First-principles data

formula & space group & functional & result \\
\hline
Tl4Mg3MnF12 & Im-3m & r²SCAN+U & saturation magnetisation μ_0M_s 0.21 T \\
Cs2CuO12Pu3 & P-1 & r²SCAN+U & saturation magnetisation μ_0M_s 0.19 T \\
YSc2Rh & Cmcm & r2SCAN meta-GGA & saturation magnetisation μ_0M_s 0.12 T; Fermi-level spin polarization 6 % \\
Cl4CuPu & C2/c & r²SCAN+rVV10 & saturation magnetisation μ_0M_s 0.36 T \\
GeSc4Se2 & Cmcm & r2SCAN meta-GGA & saturation magnetisation μ_0M_s 0.044 T; Fermi-level spin polarization 10 % \\
Cl6MnRb3 & P21/c & r²SCAN+U+rVV10 & saturation magnetisation μ_0M_s 0.15 T \\
InLa12Si5 & Immm & r2SCAN meta-GGA & saturation magnetisation μ_0M_s 0.029 T; Fermi-level spin polarization 16 % \\
Co2Pt3Ti4 & P-3m1 & r2SCAN meta-GGA & saturation magnetisation μ_0M_s 0.32 T; Fermi-level spin polarization 23 % \\